crystal, space group, case, method, remark, result
RbSbS₂, P1̄, "V_Sb (q = 0), site 2i at 0.31 0.42 0.85, Sb-rich", r²SCAN+rVV10, -, formation energy before geometry optimization 4.70 eV; change in total magnetization 1 μB
Nb₂O₂(SO₄)₃, Pna2₁, "Cl_O, site 4a at 0.12 0.65 0.23", r²SCAN with HSE06 band edges, further charges may be stable, "zero-phonon line for hole capture in charge state 0 3.47 eV; reorganization energy for hole capture by the q = 0 defect 0.82 eV; ⟨ħω⟩ (h⁺ capture, initial q = 0) 100 meV; lower-bound Huang-Rhys factor for capture of a hole by the defect with charge 0 8.2; classical activation barrier to radiationless hole capture at a centre of charge 0 2.13 eV; emission peak energy for radiative hole capture in charge state 0 2.65 eV"
IGZO, P2/m, "Zn_Ga–V_Ga complex, an ordered alloy", PBE0, the host may rearrange around Zn_Ga–v_Ga(-1), (-/3-) level relative to the valence band maximum 2.37 eV
YSi₃N₅, P2₁2₁2₁, Mg_Y, HSE06, further charges may be stable, (0/-) level relative to the valence band maximum 1.01 eV; (0/-) level's depth below the conduction band minimum 4.14 eV